PET-OMAD-S (machine-learned potential) gives Ge2 Pd1 Pt5 Si1 (space group Amm2) a lowest zone-center optical phonon frequency (negative if imaginary) of 50.71 cm-1.
r²SCAN-L predicts that Al10 Co2 Nb1 Ti1 (space group I4/mmm) has a density of states N(E) averaged over approximately EF ± 0.4 eV of 0.448 states/eV per atom.
BEEF-vdW gives SrAg5Al7 (space group Cm) a density of states N(E) averaged over approximately EF ± 0.4 eV of 0.261 states/eV per atom.
DFT (LDA) gives the (001) surface of beta-OsP4 (space group P-1) (18.7 Å film) (remark: doubtful: it includes the strain energy of another functional's geometry) a surface energy σ of 2.02 J m-2.
DFT-PBEsol gives the (100) surface of SrAl2Te4 (space group I422) (12.3 Å film) a conduction band minimum below the vacuum level of 3.74 eV.
EV93 predicts that caesium lead bromide (space group Cmcm) (remark: doubtful: the result may have an error that comes from the set-up or the analysis) has a CBM effective mass of 0.63 mₑ.
DFT-r2SCAN predicts that the (001) surface of Pd5Ag2 (space group C2/c) (10.7 Å film) has an average nearest-neighbor distance of 2.724 Å, a separation of the film's two opposite outermost atomic planes of 9.970 Å and a separation of the closest pair of atoms of 2.636 Å.
HSE06+D3 gives an isolated sheet of Hf2 Pt1 S3 Se3 (space group Cm) (2 ML) an average nearest-neighbor distance of 2.499 Å, a distance between the outermost atomic planes of 9.503 Å and an avg. interlayer spacing of 6.133 Å.